At the GGA-PBEsol level, Ba2N2Br (C2/c, monoclinic) (-0.8% [100] uniaxial strain) shows a volume of 23.8 Å³/atom.

At the GGA-PBEsol level, Sr3Ag2Cd2P4 (P-3m1, trigonal) (remark: without LO-TO splitting) shows a highest zone-center phonon frequency of 257 cm-1.